First-principles data

DFT-PBEsol predicts that Ce2Ni3Si5 (Ibam) has a log10(TK in K) of 3.3, a fraction of time with no 4f electrons on Ce within the Kondo model of 30 % and a mean hybridisation ⟨Δ_4f⟩ from −3 to 0 eV relative to EF of 138 meV.
r²SCAN+rVV10 gives GaCaSiH (#156) a formation energy from the elements of -0.48 eV per atom.
DFT (r2SCAN) gives HfCo3B (Pm-3m) (no spin) a G-modulus of 116 GPa and a Young modulus of 298 GPa.
DFT (r2SCAN) gives PtKSb (#194) a ρ_calc of 6.52 g cm⁻³, a cohesive energy Ec of 3.49 eV per atom and a density of states at the Fermi energy of 0.77 per eV per atom.